Crystal, System, Functional, Remark, Result
a free-standing (011) film of 4 cation layers cut from polar orthorhombic (Pca21) HfO2, "polar axis c, with 1 × (OH⁻ added on the positive face and H⁺ added on the negative face) per 37 Å² cell", one-shot HSE06 on r2SCAN+rVV10 orbitals and geometries, not checked against measurements; the bare film is only metastable, "energy change from the bare film (per pair of charges put on the faces, taking up H2O, negative if favorable) -3.217 eV"
"wurtzite AlN (0001) slab model (space group P63mc, 6 cation layers, no substrate)", "2×2 slab, positive and negative faces covered with NH₂⁻ and H⁺, respectively, at 4 per 33 Å² each", LDA on r2SCAN+rVV10 geometries, "not checked against measurements; unsure, as the film's gap is nearly or fully closed in r2SCAN+rVV10; includes the effect of the field from its faces' net charge; the bare film is only metastable", "energy change from the bare film (per pair of charges put on the faces, taking up NH3, negative if favorable) -3.210 eV"
"freestanding Hf₀.₅Zr₀.₅O₂ membrane with (001) faces and 6 cation layers, derived from the polar oIII polymorph (Pca2_1)", "polar along c, alternating Hf/Zr cation planes, 26 Å² surface cell with 3 H₂O added per face, faces named after the polarization direction as cut", HSE06 on r2SCAN+rVV10 geometries, "the same calculation in r2SCAN+rVV10 missed its lab check; the film left that phase as it relaxed, and what it became depends on the search; rough, as the bare film leaves this phase", "energy change from the bare film (per H2O taken up, negative if favorable) -0.957 eV"
a free-standing (001) film of 6 cation layers cut from polar orthorhombic (Pca21) ZrO2, "polar axis c, 1×2 cell, with 2 × (OH⁻ added on the positive face and H⁺ added on the negative face) per 53 Å² cell", LDA on r2SCAN+rVV10 geometries, "not checked against measurements; rough, as the bare film leaves this phase", "energy change from the bare film (per pair of charges put on the faces, taking up H2O, negative if favorable) -1.630 eV"
a free-standing (001) film of 6 cation layers cut from θ (C2/m) Al2O3, "indexed on a 11.8 × 2.9 × 5.6 Å cell, 2×1 cell, with 2 × (O replaced by 2 F) on each face per 34 Å² cell", one-shot HSE06 on r2SCAN+rVV10 orbitals and geometries, not checked against measurements, "energy change from the bare film (per O replaced by 2 F, taking up HF and giving off H2O, negative if favorable) -2.780 eV; change in ionisation energy from the bare film (from the bulk band edge, mean of both faces) 0.02 eV"